Computed values

AlCo₄Mn₃ (I4/mmm) was studied in DFT (r2SCAN), where its density equals 7.79 g/cm3, its E_hull (compound itself excluded from the hull) equals 45 meV/atom, its crystal binding energy relative to isolated atoms equals 4.25 eV per atom and its DOS at the Fermi level equals 0.52 per eV per atom. Bi₂SnIn₂ (C2/m) was studied in r2SCAN+rVV10, where its density equals 8.74 g/cm3, its E_hull (compound itself excluded from the hull) equals 124 meV/atom, its crystal binding energy relative to isolated atoms equals 2.68 eV per atom and its DOS at the Fermi level equals 0.42 per eV per atom. Within DFT (r2SCAN), AuBe5-type Cu₅Zr is found to have a density of 8.55 g/cm3, an E_hull (compound itself excluded from the hull) of 1 meV/atom, a crystal binding energy relative to isolated atoms of 4.33 eV per atom and a DOS at the Fermi level of 0.63 per eV per atom. Ga₃Fe₅Ge₂ (P4/mmm) was studied in DFT (r2SCAN), where its density equals 7.83 g/cm3, its E_hull (compound itself excluded from the hull) equals 176 meV/atom, its crystal binding energy relative to isolated atoms equals 3.88 eV per atom and its DOS at the Fermi level equals 0.40 per eV per atom.